Simulation summary

Hf3S3Se5Zr, two-dimensional (2D) nanosheet
functional: PET-OMat-S+D3(BJ) (machine-learned potential)
alloy formation energy referenced to the corresponding Hf3ZrS8 and Hf3ZrSe8 sheets: -0.767 meV/atom